## CO2-III
DFT-HSE06 results
theoretical least direct gap: 8.79 eV

## HfNb2O7 (Pnna)
r2SCAN+rVV10 results
volume: 12 Å³/atom

## Ni3MoAs3 (Amm2, #38)
r2SCAN+rVV10 results
net moment: 0.0 μB/atom

## CuAl3O6 (Pc)
DFT-r2SCAN results
density: 4.59 g/cm³
energy above competing phases: 85 meV/atom
cohesive energy: 5.72 eV/atom

## MoCs10As14O3SI2 (P1, #1), nonmagnetic calculation
r2SCAN+rVV10 results
density: 4.13 g/cm³
cohesive energy: 3.28 eV/atom

## Ba8CeSnIr4O24 (R-3m)
DFT-r2SCAN results
remark: the magnetic order is undecided
net moment: 0.0 μB/atom

## Fe2CuO4 (Imma, #74)
r2SCAN+U results
bulk modulus: 171 GPa

## Cr8NiCd3S16(10-10) surface (P63mc, #186)
DFT-r2SCAN results
surface energy: 0.9 J/m2

## BiHgLi(100) surface (Pnma, #62)
r2SCAN+D4 results
work function: 3.9 eV

## GaW (P42/mmc, #131)
the learned potential PET-MAD, at its own relaxed structure and not DFT's results
volume in a learned potential, at its own relaxed structure: 15.15 Å³ per atom
formation energy in a learned potential, at its own relaxed structures: 0.306 eV per atom
energy above rivals in a learned potential, at its own relaxed structures: 336 meV per atom

## VCuO2 (C2/m, #12)
r2SCAN+U, by a search for non-collinear orders results
net moment with spins free to turn: 0.00 μB per formula unit

## CuCaAs (P-6m2, #187)
DFT-r2SCAN results
density: 4.92 g/cm³
energy above competing phases: 44 meV/atom
cohesive energy: 3.86 eV/atom
states at Fermi level: 0.26 per eV per atom